First-principles data

detailed balance with unit sticking on optB88-vdW//rev-vdW-DF2 predicts that AlH2(acac) adsorbed on Al/Cu-terminated η2-CuAl(001) (axes b < c < a) (acac: acetylacetonate) (remark: the same calculation in rev-vdW-DF2 missed its lab check on binding energies) has a log10 k_des (s⁻¹) at 200 °C of -10.5, a log10 k_des (s⁻¹) at 300 °C of -5.1 and a log10 k_des (s⁻¹) at 400 °C of -1.4.